Simulation summary

r²SCAN gives the (1 1 0) facet of Ti$_{7}$Nb$_{3}$ in C2/m (film thickness 13.0 Å) a D(E) averaged from about 0.2 eV below to about 0.2 eV above E$_{F}$ of 1.378 states/eV per atom.
r²SCAN+D3(BJ)-ATM gives neutral O in an interstitial position (O$_{i}$) in rubidium copper trichloride (RbCuCl$_{3}$) in I4/mmm (30 atoms/cell) a cell spin magnetic moment of 0.057 μ_B and a maximum spin magnetic moment on a single atom of 0.454 μ_B.
r²SCAN predicts that As substituting for P (site 1 of 8) in In5Al3P8 in Cm (1 in 16) has an a of 27.62 Å, a unit-cell parameter b of 4.054 Å, a unit-cell edge length c of 7.033 Å, a mean dopant–neighbour distance over the 4 closest atoms of 2.574 Å and an atomic volume change ΔΩ/Ω$_{0}$ of 0.623 %.
EV93 predicts that Nd2Fe2O3Se2 in I4/mmm has a D(E) averaged from about 0.2 eV below to about 0.2 eV above E$_{F}$ of 1.263 states/eV per atom, an electron spin polarization in an energy window around E$_{F}$ of 65.84 % and a maximum spin magnetic moment on a single atom of 3.275 μ_B.
r²SCAN predicts that ordered Mg$_{0.5}$Cd$_{0.5}$S$_{0.5}$Te$_{0.25}$Se$_{0.25}$ in Pm has an average distance between Se and its 4 nearest neighbours of 2.638 Å and an average distance between Te and its 4 nearest neighbours of 2.771 Å.
r²SCAN predicts that Ti replacing Sb (TiSb) in Cs$_{2}$SbSnH in P$\bar{1}$ (1 of 6 replaced) has a cell spin magnetic moment of 1 μ_B and a maximum spin magnetic moment on a single atom of 1.106 μ_B.
BEEF-vdW predicts that the (100) surface of TiCoGe in Pnma (12.3 Å film) has a D(E) averaged from about 0.2 eV below to about 0.2 eV above E$_{F}$ of 0.702 states/eV per atom.
r²SCAN predicts that Ag1 Nb1 Rb2 Se4(100) surface in Fddd, No. 70 (7.5-Å-thick slab) (remark: doubtful: it includes the strain energy of another functional's geometry) has a specific surface energy of 0.92 J m⁻².
r²SCAN gives As replacing N (AsN) (site 1 of 2) in Nb$_{3}$CN$_{2}$ in P2$_{1}$ (1 of 8 replaced) an a of 3.070 Å, a unit-cell parameter b of 5.595 Å, a unit-cell edge length c of 8.124 Å, a mean dopant–neighbour distance over the 6 closest atoms of 2.441 Å and an atomic volume change ΔΩ/Ω$_{0}$ of 5.592 %.
GGA-PBEsol predicts that a neutral P antisite on the As site (PAs) (site 1 of 4) in In$_{2}$GaPAs$_{2}$ in Pm (24-atom host supercell, chemical potentials taken from the elemental phases) has a formation enthalpy of -0.08 eV.
GGA-PBEsol gives Ta replacing Sr (TaSr) in SrLaSi$_{4}$ in I$\bar{4}$m2 (1 of 9 replaced) a D(E) averaged from about 0.4 eV below to about 0.4 eV above E$_{F}$ of 0.385 states/eV per atom.
GGA-PBEsol predicts that a 2D slab of PbAt$_{2}$ in R$\bar{3}$m (number of layers: 2) has a calculated VBM–CBM gap of 1.78 eV.
GGA-PBEsol gives V substituting for Ti (14-fold site) in Ti3NbMn4 in Pmmm (1 in 12) an energy of substitution of -0.01 eV.
optB88-vdW predicts that P substituting for C in W2C in Pbcn (12.5% P) has a D(E) averaged from about 0.4 eV below to about 0.4 eV above E$_{F}$ of 0.529 states/eV per atom.
r²SCAN predicts that the (11-20) surface of Ca2MgO3 in P-3m1 (6.5 Å film) has an electron affinity χ of 1.21 eV.
HSE predicts that Co replacing Au (CoAu) in Au$_{3}$Cu in Pm$\bar{3}$m (1 of 24 replaced) has a D(E) averaged from about 0.4 eV below to about 0.4 eV above E$_{F}$ of 0.241 states/eV per atom, an electron spin polarization in an energy window around E$_{F}$ of -0.11 %, a cell spin magnetic moment of 2.12 μ_B and a maximum spin magnetic moment on a single atom of 2.106 μ_B.
GGA-PBEsol predicts that the (1 1 0) facet of half-Heusler ZrNiGe in F$\bar{4}$3m (film thickness 8.2 Å) has a VBM depth below vacuum of 3.82 eV.
WC predicts that neutral H in an interstitial position (H$_{i}$) in Mn$_{6}$CN$_{2}$ in P$\bar{3}$1m (27 atoms/cell) has a D(E) averaged from about 0.4 eV below to about 0.4 eV above E$_{F}$ of 0.714 states/eV per atom, an electron spin polarization in an energy window around E$_{F}$ of 9.87 %, a cell spin magnetic moment of 37.32 μ_B and a maximum spin magnetic moment on a single atom of 2.157 μ_B.
r²SCAN predicts that AuCuIn$_{4}$ in P4/mmm has a B$_{0}$ of 72 GPa.
HSE12s predicts that a sheet of Cr3CoTe8 in C2/m (1 layer) has a D(E) averaged from about 0.2 eV below to about 0.2 eV above E$_{F}$ of 0.398 states/eV per atom, an electron spin polarization in an energy window around E$_{F}$ of 9.82 % and a maximum spin magnetic moment on a single atom of 3.354 μ_B.
PET-OMAD-S (machine-learned potential) predicts that SrLa$_{4}$Se$_{5}$ in I4/mmm has a heat of formation of -1.90 eV per atom.
HSE predicts that a (001) thin film of Ni$_{2}$AuCu$_{8}$ (ca. 11 Å thick, in the ordered crystal's own setting, outermost Cu sites occupied by Pt) has a calculated VBM–CBM gap of 0.00 eV.
r²SCAN predicts that the neutral Mn vacancy (Vac$_{Mn}$) in ZrVMn$_{4}$ in F$\bar{4}$3m (24-atom host supercell, chemical potentials taken from the elemental phases) (remark: doubtful) has a formation enthalpy of 1.96 eV.
GGA-PBEsol gives Ca$_{3}$PdAg$_{2}$ in P4/mmm a D(E) averaged from about 0.4 eV below to about 0.4 eV above E$_{F}$ of 0.551 states/eV per atom.
GGA-PBEsol gives a (110) thin film of NiAu$_{2}$Zn (~8 Å thick, outermost Au replaced by Cu) an average nearest-neighbor distance of 2.418 Å, a thickness between the outermost atoms of 6.428 Å and a nearest-neighbour separation between a substitutional atom and the host film of 2.377 Å.
rVV10 gives Br replacing S (BrS) (site 10 of 10) in Ta$_{2}$W$_{3}$S$_{10}$ in P1 (1 of 20 replaced) a D(E) averaged from about 0.4 eV below to about 0.4 eV above E$_{F}$ of 0.313 states/eV per atom.
WC predicts that Mg$_{4}$La$_{2}$AuAg in Amm2 (remark: doubtful: it includes the strain energy of another functional's geometry) has a heat of formation of -0.37 eV per atom.
WC predicts that TaNbZn2 in P4mm has a D(E) averaged from about 0.4 eV below to about 0.4 eV above E$_{F}$ of 0.828 states/eV per atom.
PET-OMat-S (machine-learned potential) gives the (0 1 0) facet of Sc$_{6}$ZnSe$_{5}$ in C2/m (film thickness 17.2 Å) a specific surface energy of 0.78 J m⁻².
PBEsol+DMFT predicts that a neutral Cr antisite on the Pt site (CrPt) (site 2 of 4) in Nb$_{2}$CrPt$_{9}$ in P4/mmm (24 atoms/cell) has a highest long-lived on-site d-electron moment in the paramagnetic (PM) phase of 4.270 μ_B and a max. instantaneous d moment of 4.364 μ_B.
r²SCAN+D3(BJ) gives a sheet of SbSeCl in P3m1 (1 layer) (remark: doubtful) a VBM depth below vacuum of 6.00 eV.
r²SCAN predicts that the (11-20) surface of CaCu2As2 in P-3m1 (6.0 Å film) has an E$_{vac}$ − E$_{F}$ of 4.21 eV.